Computed values

crystal	symmetry	case	theory	formation enthalpy [eV atom⁻¹]
Cd2SeS	R-3m, no. 166	-	r²SCAN+rVV10	-0.70
RbTa8B2Te8	Cm, no. 8	-	r2SCAN	-0.61
Tl2MoO4 (thallous molybdate)	Fd-3m, no. 227	-	r2SCAN	-1.64
K3Mo4O12	C2/m, no. 12	-	r²SCAN+U	-2.11
FeVO3	R-3, no. 148	-	r²SCAN+U	-2.12
TiMnGe	P-62m, no. 189	-	r2SCAN	-0.58
LuSc22MoSe24S24	P1, no. 1	-	HSEsol	-1.67
TiWO4	P2/m, no. 10	-	r²SCAN+U	-2.63
K3SnBS5	P21/m	-	r²SCAN+rVV10	-1.02
V5Pt46Au12	C2/m, no. 12	-	LDA	-0.17
K2Sc6Te9	P6_3/mcm, no. 193	-	r²SCAN+rVV10	-1.44
Ca3Pb6Sb6H	Cm, no. 8	without spin polarization	r2SCAN	-0.41
Sr3Ge2As4	P-1, no. 2	-	r2SCAN	-0.90
SrMg2Br6	P-31m	-	r2SCAN	-1.92
As2S9	I2_13, no. 199	-	rev-vdW-DF2	0.09
TlBa3F9	R-3m, no. 166	-	r2SCAN	-3.52